crystal, space group, method, remark, reflectivity at 589 nm [%], refractive index at a wavelength of 589 nm, imaginary part of the refractive index at 589 nm, refractive index at a wavelength of 193 nm, imaginary part of the refractive index at 193 nm
Cu₂Au₃Sn, "P1, no. 1", PBEsol, "doubtful: the cells may differ in a second way, such as a distortion that only some of them made, so their differences needn't come from the stated change", 67.46, 1.982, 3.933, 1.369, 1.803